Simulation summary

## MgZnPb2As4 (space group I-4)
PBEsol+D3(BJ) results
frequency of the lowest Γ-point optical mode (negative values denote imaginary frequencies): 32.10 cm-1

## CuPS3 (space group P42/mnm), +3.6% uniaxial strain along [001], other dimensions held
r²SCAN+D4 results
strain energy: 7.803 meV/atom
σ_uniaxial (tensile > 0): 3.368 GPa